First-principles data

crystal & space group & system & functional & remark & result & experimental value \\
\hline
GeSn$_{2}$Si & Cm & - & GGA-PBEsol & - & computed E$_{g}$ 0.00 eV & - \\
TiSiC$_{2}$ & P6$_{3}$mc & - & GGA-PBEsol & - & bulk modulus B$_{0}$ 187 GPa & - \\
Pb$_{4}$CGe$_{3}$ & P-4m2 & - & r²SCAN & - & density of electronic states g(E) within roughly 0.2 eV on either side of the Fermi level 0.234 states/eV per atom & - \\
Y$_{2}$BiSbS$_{6}$ & Pm & - & GGA-PBEsol & - & lowest zone-centre optic mode frequency (negative when imaginary) 55.70 cm-1 & - \\
indium antimonide-I & - & - & LDA & - & computed E$_{g}$ 0.00 eV & band gap 0.17 eV (298 K) \\
CeFeGe3 & I4mm & -1% uniaxial strain along [001] & GGA-PBEsol & - & computed E$_{g}$ 0.00 eV & unstrained CeFeGe3 (BaNiSn3 type, I4mm): band gap 0 eV (a metal, no gap) \\
AuMnSb & P4/nmm & - & MACE-MPA-0 (machine-learned potential) & not the ground state & lowest zone-centre optic mode frequency (negative when imaginary) -43.32 cm-1 & - \\
In2BC2 & I4/mmm & - & MS-B86bl & - & E$_{f}$ 0.80 eV/atom & - \\
ScAgO & P4/nmm & - & PBEsol+SOC & - & density of electronic states g(E) within roughly 0.2 eV on either side of the Fermi level 0.234 states/eV per atom & - \\
IrRh7 & Fm-3m & - & PET-OMat-S (machine-learned potential) & - & G$_{Hill}$ 150.8 GPa; Hill-averaged Young's modulus 377.9 GPa; C11 409.1 GPa; C12 178.1 GPa; C44 180.2 GPa; polycrystalline Poisson's ratio ν (Hill average) 0.253 & - \\
NbMo & Fd-3m & - & LAK & - & mean atomic volume 17.4 A^3/atom & - \\
SrAg2Ga2 & I4/mmm & - & HSE06 & - & bulk modulus B$_{0}$ 56 GPa & - \\
Ti$_{2}$SnS$_{3}$Se$_{3}$ & P3m1 & - & rVV10 & - & mean atomic volume 22.5 A^3/atom & - \\
solid hydrogen peroxide (HO) & P4$_{1}$2$_{1}$2 & at 6 GPa & HSE06+D3 & - & lowest zone-centre optic mode frequency (negative when imaginary) 121.2 cm-1 & - \\
GaTaO$_{4}$ (gallium tantalate) & F-43m & - & mBEEF & - & electron effective mass 0.74 m0 & - \\
Ca2HgO3 & R-3m & - & GGA-PBEsol & - & electron effective mass 0.74 m0 & - \\